Simulation summary

PBEsol gives Mg₃ZnGe₂O₈ (R3̄m, No. 166) (remark: doubtful) a hole mass (harmonic mean over directions) of 1.375 m_e.
r2SCAN predicts that Mg₄Zn₃O₇ (R3̄m, No. 166) (+1.5% uniaxial strain parallel to [11̄00]) has a hole mass (harmonic mean over directions) of 1.288 m_e, an energy relative to the unstrained cell of 1.722 meV/atom and a uniaxial stress, positive in tension of 4.002 GPa.
PBEsol gives Ca₂WTeO₈ (I4̄, No. 82) (under biaxial strain of -1% in the (100) plane) (remark: doubtful) a hole mass (harmonic mean over directions) of 3.255 m_e.
AM05 predicts that BeCd₂HgTe₄ (Pm, No. 6) (under biaxial strain of -0.75% in the (010) plane) has a hole mass (harmonic mean over directions) of 0.162 m_e.
mBJ gives Ag₂TaNbO₆ (P4/m, No. 83) a hole mass (harmonic mean over directions) of 1.416 m_e.
revTPSS predicts that AlNbO4 (I-4m2) has a hole mass (harmonic mean over directions) of 2.566 m_e.
LDA predicts that Ge₃SiO₈ (Cmmm, No. 65) (under biaxial strain of +1.5% in the (100) plane) has a hole mass (harmonic mean over directions) of 1.340 m_e.
r2SCAN+D3(BJ) predicts that gamma-GaSe (R3m) (+2.4% biaxial strain in the (0001) plane) has a hole mass (harmonic mean over directions) of 0.246 m_e, an energy relative to the unstrained cell of 10.05 meV/atom and a mean in-plane stress, positive in tension of 2.706 GPa. In experiments on GaSe (phase not stated), the hole mass is 0.5 m_e (density-of-states, approximate value, p-type, Hall constant).